First-principles data

According to r²SCAN, Gd₅La₃O₁₂ (I2₁2₁2₁, No. 24) has a F_vib including zero-point energy at 50 K of 50 meV per atom, a F_vib including zero-point energy at 100 K of 48 meV per atom, a F_vib including zero-point energy at 200 K of 36 meV per atom, a F_vib including zero-point energy at 298 K of 15 meV per atom, a F_vib including zero-point energy at 600 K of -88 meV per atom and a F_vib including zero-point energy at 1000 K of -283 meV per atom. At the r2SCAN and r2SCAN+rVV10 level, BeZnTe₂ (Pmc2₁, No. 26) (remark: signs depend on the cell's orientation) shows an ionic contribution to the clamped EO tensor element r33 of 0.23 pm/V, an ionic contribution to the clamped EO tensor element r23 of 0.16 pm/V, an ionic contribution to the clamped EO tensor element r51 of 0.08 pm/V, an ionic contribution to the clamped EO tensor element r42 of -0.03 pm/V and an ionic contribution to the clamped EO tensor element r13 of -0.04 pm/V. According to r²SCAN, Ba2WO3F4 (Cc) has an elastic modulus c44 of 29.3 GPa, an elastic modulus c55 of 37.5 GPa, an elastic modulus c66 of 33.4 GPa, an elastic modulus c15 of -17.3 GPa, an elastic modulus c25 of 2.7 GPa and an elastic modulus c35 of -14.9 GPa. According to r2SCAN+rVV10, ε-molybdenum trioxide has a specific heat capacity at constant volume cV (T = 298 K) of 0.498 J/(g K). At the r²SCAN level, Al₃AcSrO₇ (Cmm2, No. 35) (at 300 K) shows a κL along a of 3.6 W/m-K, a b-axis lattice thermal conductivity of 4.3 W/m-K and a κL along c of 3.6 W/m-K. According to r2SCAN and HSE06, TaPdBa₄O₈ (Cmmm, No. 65) has an optical permittivity ε_opt of 4.70, an ionic dielectric constant of 14.0, a refractive index n of 2.17, a n_max − n_min of 0.010, a below-bandgap Fresnel reflectance of 0.136 and a clamped-ion polarisability of 29.7 Å³ per formula unit. At the r²SCAN level, NiYBC (P4/nmm, No. 129) shows an electron-phonon coupling strength of 0.19, a partial λ of the lowest three phonon branches relative to λ_tot of 16 %, a superconducting transition temperature of 0.00 K, a superconducting critical temperature Tc (anisotropic calculation) of 0.00 K, an electronic heat capacity coefficient renormalised by electron-phonon coupling of 1.8 mJ/(K² mol of formula units) and a density of states at the Fermi level for both spins of 0.16 per eV per atom. Experimentally, it has a superconducting temperature of 0.7 K. According to r2SCAN+U, NiSeO₃·2H₂O (P2₁/c, No. 14) has a mean vibrational wavenumber of the Ni sublattice of 214 cm^-1, a mean vibrational wavenumber of the H sublattice of 1696 cm^-1, a mean vibrational wavenumber of the Se sublattice of 257 cm^-1 and a mean vibrational wavenumber of the O sublattice of 430 cm^-1.